Calculations on 2H-NbSe₂ [P6₃/mmc] with r2SCAN yield a visible light transmittance of a film 10 nm thick of 48 %, a localized surface plasmon resonance quality factor −ε_1/ε_2 at 633 nm of 0.00, a reflectance at 633 nm of 31 %, a polarization contrast in reflectance at 633 nm of 13 points, an average interband ε_2 from 800 to 2500 nm of 3.0 and a volume-normalized absorption cross-section of a small spherical particle in water, averaged over λ = 700–1350 nm of 3.0 μm² per μm³.
With r²SCAN+rVV10, we obtain for InSn₂Sb [I4̄2d] a visible light transmittance of a film 10 nm thick of 26 %, a localized surface plasmon resonance quality factor −ε_1/ε_2 at 633 nm of 0.00, a reflectance at 633 nm of 44 %, a polarization contrast in reflectance at 633 nm of 0 points and a redness minus yellowness (a* − b*) of 0.0.
Calculations on tsumoite (BiTe) with r²SCAN+rVV10 yield a visible light transmittance of a film 10 nm thick of 6 %, a localized surface plasmon resonance quality factor −ε_1/ε_2 at 633 nm of 0.00, a reflectance at 633 nm of 66 %, a polarization contrast in reflectance at 633 nm of 6 points, an average interband ε_2 from 800 to 2500 nm of 21.9 and a volume-normalized absorption cross-section of a small spherical particle in water, averaged over λ = 700–1350 nm of 1.7 μm² per μm³.